When CuNi(SeO3)2 (space group #14) is calculated with a test of r2SCAN+U's magnetic order (no splitting calculated), the mean altermagnetic spin-splitting energy calculated with the HSE06 hybrid functional is 0.000 eV.
When TiTcO4 (space group #109) is calculated with a study of an altermagnet's splitting in HSE06 (with r2SCAN's k-mesh correction) (remark: from a coarse k-mesh), the mean altermagnetic spin-splitting energy calculated with the HSE06 hybrid functional is 0.160 eV.